Simulation summary

* KNiInF6 in #163: r2SCAN+U shifted to the HSE06 gap absorption threshold for vertical transitions at α = 1 μm⁻¹ 6.40 eV, computed absorption onset energy minus bandgap 0.72 eV, absorption threshold for vertical transitions at α = 10 μm⁻¹ 7.83 eV, 589 nm absorption coefficient due to k-conserving transitions 0.00 per μm, theoretical maximum power conversion efficiency of a 0.5 μm thick solar cell from direct absorption 0.0 %
* Rb6H5I in #12: r2SCAN+rVV10 shifted to the HSE06 gap absorption threshold for vertical transitions at α = 1 μm⁻¹ 4.52 eV, computed absorption onset energy minus bandgap 0.04 eV, absorption threshold for vertical transitions at α = 10 μm⁻¹ 4.58 eV, 589 nm absorption coefficient due to k-conserving transitions 0.00 per μm, theoretical maximum power conversion efficiency of a 0.5 μm thick solar cell from direct absorption 0.0 %